First-principles data

r²SCAN+U+rVV10 gives K₃Ag₂VCl₉ (space group P3̄m1) a NN V–Cl separation of 2.38 Å, a NN Ag–Cl separation of 2.52 Å and a NN K–Cl separation of 3.45 Å. r²SCAN+rVV10 predicts that C₃₁H₃₄Co₃O₆P₃ (space group P1) has a hole mass m_h at 10 degrees from [101̄] of 42 m0. r²SCAN+U gives Co3Fe(PO4)4 (space group Pm) a heat of formation of -1.97 eV per atom. r2SCAN meta-GGA predicts that IrZn₈Ga₂ (space group C2/m) has a N_5d(E_F) of Ir in states/(eV·Ir atom) of 0.41, a N_3d(E_F) of Zn in states/(eV·Zn atom) of 0.008, a N_4s(E_F) of Ga in states/(eV·Ga atom) of 0.038 and a N_4p(E_F) of Ga in states/(eV·Ga atom) of 0.39.